Calculated properties

| formula | symmetry | method | electrical resistivity at 300 K [μΩ cm] |
|---|---|---|---|
| MgYScIn | F4̄3m | DFT-r2SCAN | 31 |